[r²SCAN] diamond cubic Si (Fd-3m), interstitial Sc, net spin 2 μB at charge +1 and 3 μB at charge 0 (remark: the spin is unsure; this method missed its lab check): transition level above valence band (+1/0) = 0.60 eV, transition level below conduction band (+1/0) = 0.18 eV [lab value: Si (Fd-3m): defect level below the conduction band = 0.21 eV (for Sc, donor, interstitial, DLTS)]
[DD-RSH-CAM] cristobalite-like germanium diselenide (No. 122), In dopant on a Ge site (InGe) (remark: a lower state may be missing; a charge may not be stable; this method missed its lab check): transition level above valence band (+1/0) = 0.39 eV, transition level below conduction band (+1/0) = 2.48 eV, transition level above valence band (0/-1) = 0.47 eV, transition level below conduction band (0/-1) = 2.40 eV
[HSE06] Ti on Zr's site in free-standing monolayer 1T-ZrS2 (remark: the defect holds the carrier little better than the perfect sheet does; no stable state was found at the charge between them; a charge is only barely stable; such values missed their lab check): transition level above valence band (+2/0) = 0.10 eV, transition level below conduction band (+2/0) = 1.95 eV, transition level relative to the vacuum level (+2/0) = -7.01 eV
[r²SCAN] sapphire (aluminium oxide), C dopant on an O site (CO), ground-state structure at each charge state q (remark: not checked against measurements): transition level above valence band (0/-1) = 3.01 eV, pressure coefficient of the transition level's height above the valence band (0/-1) = 9 meV/GPa, pressure coefficient of the transition level's depth below the conduction band (0/-1) = 40 meV/GPa
[r2SCAN+rVV10] substitutional defect Co_Mo in an unsupported 2H-MoTe2 sheet one monolayer thick (remark: such values missed their lab check): transition level above valence band (+2/+1) = -0.52 eV, transition level below conduction band (+2/+1) = 1.69 eV, transition level relative to the vacuum level (+2/+1) = -5.59 eV, transition level above valence band (+1/0) = 0.21 eV, transition level below conduction band (+1/0) = 0.96 eV, transition level relative to the vacuum level (+1/0) = -4.87 eV
[r2SCAN+rVV10] vacancy of Mo beside O on S's site in free-standing monolayer 2H-MoS2 (remark: such values missed their lab check): transition level above valence band (-1/-2) = 1.90 eV, transition level below conduction band (-1/-2) = -0.13 eV, transition level relative to the vacuum level (-1/-2) = -4.26 eV
[r2SCAN+rVV10 + spin-orbit coupling] an adatom of Li on free-standing monolayer InSe (remark: a shallow level, mostly set by the cell's size; depends on the cell's size; such values missed their lab check): transition level above valence band (+1/0) = 1.69 eV, transition level below conduction band (+1/0) = 0.36 eV, transition level relative to the vacuum level (+1/0) = -4.55 eV
[r²SCAN] 4H-silicon carbide (No. 186), B dopant on a C site next to an O dopant on a C site (BC–OC), ground-state structure at each charge state q (remark: its two charges lie on unlike sites or axes; not checked against measurements): transition level above valence band (0/-1) = 2.21 eV, pressure coefficient of the transition level's height above the valence band (0/-1) = 9 meV/GPa, pressure coefficient of the transition level's depth below the conduction band (0/-1) = -7 meV/GPa
[HISS] baddeleyite-type hafnium dioxide, Se dopant on an O site (SeO), O site surrounded by 3 Hf atoms averaging 2.08 Å away, m_tot(q = +6) = 0 μB, m_tot(q = +5) = 1 μB, q = +5 not in its ground-state configuration (remark: it has rearranged away from the named sites; one charge is never the lowest (negative U); an unsure charge correction; this method missed its lab check): transition level above valence band (+6/+5) = 2.48 eV, transition level below conduction band (+6/+5) = 4.10 eV
[r2SCAN with HSE06 band edges] zinc blende GeSi, Pd dopant on a Ge site (PdGe) (remark: less sure for a partly filled d or f shell; a charge may not be stable): transition level above valence band (-1/-2) = 1.07 eV, transition level below conduction band (-1/-2) = 0.02 eV
[DD-RSH-CAM] fluorite calcium fluoride, P dopant on a F site (PF) (remark: the host's gap may be too wide): transition level above valence band (0/-1) = 8.70 eV, transition level below conduction band (0/-1) = 4.65 eV, transition level above valence band (-1/-2) = 9.97 eV, transition level below conduction band (-1/-2) = 3.38 eV
[r²SCAN] β-silicon nitride, C interstitial defect (C_i), net magnetization 0 μB (q = +2), 1 μB (q = +1) (remark: this method missed its lab check): transition level above valence band (+2/+1) = 0.28 eV, transition level below conduction band (+2/+1) = 4.71 eV
[HSE06] monoclinic ZrO2 (P21/c), Rh on Zr's site, net spin 3 μB at charge +2 and 2 μB at charge +1 (remark: the same atoms are lower as another defect; the host itself traps this carrier about as well): transition level above valence band (+2/+1) = 0.44 eV, transition level below conduction band (+2/+1) = 4.85 eV
[r2SCAN+rVV10 + spin-orbit coupling] Y substituting for Hf in free-standing monolayer 1T-HfS2 (remark: depends on the cell's size; such values missed their lab check): transition level above valence band (+1/0) = -0.77 eV, transition level below conduction band (+1/0) = 2.33 eV, transition level relative to the vacuum level (+1/0) = -7.41 eV
[r2SCAN+rVV10] C interstitial inside the layer of free-standing monolayer 2H-MoSe2 (remark: such values missed their lab check): transition level above valence band (+2/+1) = -0.51 eV, transition level below conduction band (+2/+1) = 2.08 eV, transition level relative to the vacuum level (+2/+1) = -6.09 eV
[G0W0 from r2SCAN + r2SCAN relaxation energies] B-tantalum(V) oxide, Mo interstitial defect (Mo_i) (remark: a lower state may be missing; less sure for a partly filled d or f shell; the host's gap is unsure; not converged with the cell's size; not checked against measurements): transition level above valence band (+1/0) = 3.60 eV
[HSE06] an adatom of O on free-standing monolayer 1T-HfSe2 (remark: the same atoms are lower as another defect; such values missed their lab check): transition level above valence band (0/-2) = 1.54 eV, transition level below conduction band (0/-2) = -0.18 eV, transition level relative to the vacuum level (0/-2) = -4.59 eV
[DD-RSH-CAM] cadmium telluride, Pt dopant on a Cd site (PtCd) (remark: spin-orbit coupling matters here, and is left out; less sure for a partly filled d or f shell): transition level above valence band (+1/0) = 0.23 eV, transition level below conduction band (+1/0) = 1.74 eV, transition level above valence band (0/-1) = 1.16 eV, transition level below conduction band (0/-1) = 0.81 eV
[DD-RSH-CAM] B20 ruthenium monosilicide, Te dopant on a Si site (TeSi) (remark: an unsure finite-size correction; spin-orbit coupling matters here, and is left out; a less sure level; a level near a band edge may be too shallow; a charge may not be stable; this method missed its lab check): transition level above valence band (+2/+1) = 0.18 eV, transition level below conduction band (+2/+1) = 0.29 eV, transition level above valence band (+1/0) = 0.33 eV, transition level below conduction band (+1/0) = 0.14 eV
[rev-vdW-DF2] substitutional defect (NO)_Se in an unsupported 2H-WSe2 monolayer (remark: such values missed their lab check): transition level above valence band (+1/0) = -0.17 eV, transition level below conduction band (+1/0) = 1.76 eV, transition level relative to the vacuum level (+1/0) = -5.48 eV, transition level above valence band (0/-1) = 0.88 eV, transition level below conduction band (0/-1) = 0.72 eV, transition level relative to the vacuum level (0/-1) = -4.44 eV
[r2SCAN with HSE06 band edges] C (Fd-3m), S on C's site (remark: an unsure finite-size correction; the host's gap may be too narrow): transition level above valence band (+2/+1) = 2.55 eV, transition level below conduction band (+2/+1) = 2.75 eV
[r2SCAN with HSE06 band edges] cubic cerium(IV) oxide, Sc dopant on a Ce site (ScCe) (remark: less sure for a partly filled d or f shell; r2SCAN misplaces the host's 4f levels; the host's gap may be too narrow; this method missed its lab check): transition level above valence band (+2/+1) = 0.92 eV, transition level below conduction band (+2/+1) = 2.71 eV, transition level above valence band (+1/-1) = 1.22 eV, transition level below conduction band (+1/-1) = 2.41 eV
[G0W0 from r2SCAN + r2SCAN relaxation energies] aluminum nitride, Re dopant on an Al site (ReAl) (remark: spin-orbit coupling matters here, and is left out; less sure for a partly filled d or f shell; a charge may not be stable; an unsure finite-size correction; the host's gap may be too narrow; not converged with the cell's size; not checked against measurements): transition level above valence band (+4/+3) = 0.31 eV
[dielectric-dependent range-separated hybrid r2SCAN] substrate-free 1L-GaSe with one adsorbed Ti atom (remark: such values missed their lab check): transition level above valence band (+2/+1) = 0.84 eV, transition level below conduction band (+2/+1) = 2.90 eV, transition level relative to the vacuum level (+2/+1) = -5.96 eV
[HSE06] substrate-free 1L-GaS with one adsorbed O atom (remark: the defect holds the carrier little better than the perfect sheet does; the same atoms are lower as another defect; such values missed their lab check): transition level above valence band (+1/0) = -0.60 eV, transition level below conduction band (+1/0) = 3.84 eV, transition level relative to the vacuum level (+1/0) = -7.38 eV, transition level above valence band (-1/-2) = 3.75 eV, transition level below conduction band (-1/-2) = -0.51 eV, transition level relative to the vacuum level (-1/-2) = -3.03 eV
[G0W0 from r2SCAN + r2SCAN relaxation energies] alpha-gallia (No. 167), C interstitial defect (C_i) (remark: a lower state may be missing; a charge may not be stable; the host's gap may be too narrow; not converged with the cell's size; not checked against measurements): transition level above valence band (-1/-2) = 4.80 eV
[r2SCAN with HSE06 band edges] wurtzite BeO (P63mc), As on O's site (remark: the host's gap may be too narrow; this method missed its lab check): transition level above valence band (+2/+1) = 3.04 eV, transition level below conduction band (+2/+1) = 6.53 eV, transition level above valence band (+1/0) = 3.82 eV, transition level below conduction band (+1/0) = 5.74 eV, transition level above valence band (0/-1) = 4.82 eV, transition level below conduction band (0/-1) = 4.74 eV
[r²SCAN] N-for-O substitution in amorphous In-Zn oxide with 1 In to every 2 Zn, at the oxygen site with four zinc nearest neighbours at 1.88, 1.92, 1.94 and 2.12 Å prior to defect formation (remark: a learned potential made the glass; not checked against measurements, and a related check on crystals missed; one site in one model; in a larger cell the conduction band may take its electrons): transition level above valence band (+1/-1) = 0.69 eV
[r2SCAN with HSE06 band edges] Cu2O (Pn-3m), Ni on Cu's site (remark: spin-orbit coupling matters here, and is left out; less sure for a partly filled d or f shell; this method missed its lab check): transition level above valence band (0/-1) = 1.68 eV, transition level below conduction band (0/-1) = 0.35 eV
[HSE06] germanium, N on a lattice site (NGe), ground-state structure at each charge state q: transition level above valence band (+1/0) = 0.24 eV, pressure coefficient of the transition level's height above the valence band (+1/0) = 13 meV/GPa, pressure coefficient of the transition level's depth below the conduction band (+1/0) = 39 meV/GPa
[rev-vdW-DF2] an adatom of S on the Se face on free-standing monolayer MoSSe (Janus 2H) (remark: such values missed their lab check): transition level above valence band (0/-1) = 1.87 eV, transition level below conduction band (0/-1) = -0.25 eV, transition level relative to the vacuum level (0/-1) = -3.99 eV
[DD-RSH-CAM] HZO (No. 2), Ga dopant on a Zr site (GaZr), ordered phase of the alloy (remark: a charge may not be stable; the carriers may be the host's own; this method missed its lab check): transition level above valence band (-1/-2) = 6.14 eV, transition level below conduction band (-1/-2) = 0.37 eV, transition level above valence band (-2/-3) = 6.17 eV, transition level below conduction band (-2/-3) = 0.34 eV